Within ωB97M-V/C-PCM//B3LYP-D4, the breaking of the Si-N bond by H2PO4⁻(aq) in SiN_x modeled as the cluster Si(NHSiH3)2(NH2)-NH2 (1 M etchant, 3 more waters treated explicitly, associative channel) (remark: this method missed its lab check; ωB97M-V's Si-N barriers are far below those from measured etch rates) is found to have a Δ‡G at 25 °C (greatest increase from the reactants or any preceding local minimum) of 53.8 kJ/mol and a log10 of the Eyring rate constant per bond (s⁻¹) at 25 °C and 1 M etchant of 3.4.

the aqueous cleavage of the Si-O bond of Si(CH3)2(OH)-OSi(OH)3 (a cluster model of a low-k organosilicate) by HF with HCl (3 further explicit waters, etchant at 1 mol/L, its parts already together, an alternative to the lowest path found, associative path) was studied in PBE0-D3(BJ)/SMD//B3LYP-D4 (remark: this method missed its lab check), where its Δ‡G at 25 °C (greatest increase from the reactants or any preceding local minimum) equals 75.2 kJ/mol.

the oxidation of the Si-Si bond in the silicon cluster model SiH2(SiH3)-SiH3 by aqueous H2O2/HCl (1 mol dm⁻³ preassociated etchant, 3 further water molecules treated explicitly, oxidation in one elementary step) was studied in r²SCAN-D4/SMD//B3LYP-D4 (remark: this method missed its lab check; another saddle is lower in this method), where its Δ‡G at 25 °C (greatest increase from the reactants or any preceding local minimum) equals 100.6 kJ/mol and its per-bond log10 TST rate (rate in s⁻¹) for 1 M preassociated etchant at T = 25 °C equals -4.8.

the aqueous cleavage of the Si-N bond of SiF3-N(SiH3)2 (a cluster model of silicon nitride) by HF2⁻ (1 further explicit water, etchant at 1 mol/L, associative path) was studied in ωB97M-V/C-PCM//B3LYP-D4 (remark: this method missed its lab check; with so few waters the barrier may be far off; ωB97M-V's Si-N barriers are far below those from measured etch rates), where its Δ‡G at 25 °C (greatest increase from the reactants or any preceding local minimum) equals 47.8 kJ/mol and its log10 of the Eyring rate constant per bond (s⁻¹) at 25 °C and 1 M etchant equals 4.4.

Within LC-ωPBE-D3(BJ)/SMD//B3LYP-D4, the aqueous oxidation of the Si-H bond of Si-H on the dimer of a nine-atom cage cut from Si(100) and capped with H (a cluster model of silicon) by H2O2 (3 further explicit waters, etchant at 1 mol/L, an alternative to the lowest path found, one-step oxidation) (remark: this method missed its lab check) is found to have a Δ‡G at 25 °C (greatest increase from the reactants or any preceding local minimum) of 164.7 kJ/mol.

Within ωB97M-V/C-PCM//B3LYP-D4, the aqueous cleavage of the Si-N bond of Si(NH2)2(OH)-NHSiH3 (a cluster model of silicon nitride) by HF2⁻ (6 further explicit waters, etchant at 1 mol/L, associative path) (remark: this method missed its lab check; probably overstates the barrier, as another protonated group would leave first; a lower path may exist; ωB97M-V's Si-N barriers are far below those from measured etch rates) is found to have a Δ‡G at 25 °C (greatest increase from the reactants or any preceding local minimum) of 76.6 kJ/mol and a log10 of the Eyring rate constant per bond (s⁻¹) at 25 °C and 1 M etchant of -0.6.

the aqueous cleavage of the Si-N bond of SiF3-N(CH3)2 (a cluster model of SiCN) by HF (3 further explicit waters, etchant at 1 mol/L, associative path) was studied in ωB97M-V/SMD//B3LYP-D4 (remark: this method missed its lab check; rough, as its top isn't a saddle; ωB97M-V's Si-N barriers are far below those from measured etch rates), where its Δ‡G at 25 °C (greatest increase from the reactants or any preceding local minimum) equals 62.8 kJ/mol and its log10 of the Eyring rate constant per bond (s⁻¹) at 25 °C and 1 M etchant equals 1.8.

the aqueous cleavage of the Ge-Se bond of GeH2(OH)-SeGeH3 (a cluster model of GeSe) by HBr (3 further explicit waters, etchant at 1 mol/L, its parts already together, direct path with no adduct) was studied in r²SCAN-D4/SMD//B3LYP-D4 (remark: this method missed its lab check; the vibrations don't confirm a saddle), where its Δ‡G at 25 °C (greatest increase from the reactants or any preceding local minimum) equals 66.8 kJ/mol and its per-bond log10 TST rate (rate in s⁻¹) for 1 M preassociated etchant at T = 25 °C equals 1.1.